{"formula": "CoNiCu", "sg": "P4mm", "xc": "r2SCAN", "E_f [eV per atom]": 0.08}
{"formula": "ordered HfSi₀.₅Ge₁.₅N₄", "sg": "C2/m", "xc": "HSE06", "calculated band gap [eV]": 1.35}
{"formula": "Na2CdSnS4", "sg": "I-4", "xc": "r2SCAN+D3(BJ)-ATM", "E_f [eV per atom]": -1.01}
{"formula": "Na₂NiO₂", "sg": "P3̄m1", "xc": "PBEsol", "remark": "without LO-TO splitting", "ω_max(Γ) [cm^-1]": 440}
{"formula": "AgCN (silver cyanide)", "sg": "R3m", "xc": "LDA", "remark": "doubtful: it relaxed to a cell whose proportions differ from the given one's by over 8%", "calculated band gap [eV]": 2.28}
{"formula": "KAuCdS₂", "sg": "P2/c", "xc": "LDA", "V/N [Å³ per atom]": 23.9}
{"formula": "PCl₂Br", "sg": "P1", "xc": "r2SCAN+D3(BJ)", "E_f [eV per atom]": -0.75}
{"formula": "PbCdSn₂S₄", "sg": "P2/m", "xc": "LDA", "calculated band gap [eV]": 0.00}